formula	space group	case	method	net magnetic moment [μB/atom]
barium gold vanadium selenide BaAu2VSe4	I222	FM state	PBEsol	0.1
HfFePd6 intermetallic	P4/mmm	-	LDA	0.5
niobium tungsten chromium nitride NbW4CrN6	P-6m2	magnetic moments reversed on every other (10-10) plane	HSE06	0.0
La4 P1 S2 Ti1	P2/m	-	r²SCAN+D3(BJ)	0.4